Simulation summary

SrCu2GeSb2 [P-3m1], on the lattice of SrCu2SnSb2 by HSE06 hybrid DFT -> single-crystal elastic constant C33 40.14 GPa, single-crystal elastic constant C44 17.64 GPa, Poisson's ratio (Voigt–Reuss–Hill average) 0.293, vL (polycrystal) 3.373 km/s, transverse elastic wave velocity in the polycrystal 1.825 km/s, elastic Debye temperature θD 207.4 K
ordered ZnS0.5Te0.5 [#122] by DFT (PBEsol) -> single-crystal elastic constant C33 86.28 GPa, single-crystal elastic constant C44 40.19 GPa, Poisson's ratio (Voigt–Reuss–Hill average) 0.300, vL (polycrystal) 4.404 km/s, transverse elastic wave velocity in the polycrystal 2.354 km/s, elastic Debye temperature θD 274.5 K